Computed values

We ran optB88-vdW//rev-vdW-DF2 on the reaction of adsorbed Ti(CH3)Cl3 with adsorbed SiI3 to adsorbed Ti(CH3)Cl2 and adsorbed SiClI3 on Si/Ti-terminated C54-TiSi2(131) (axes a < b < c) (remark: the same calculation in rev-vdW-DF2 missed its lab check; the barrier may be far too high, as the top wasn't joined to the reactant; no saddle, as the path falls straight to the products; a reactant or product has no intact minimum) and found that its forward barrier on the proposed reaction coordinate, measured from the reactants adsorbed apart from each other is 1.80 eV.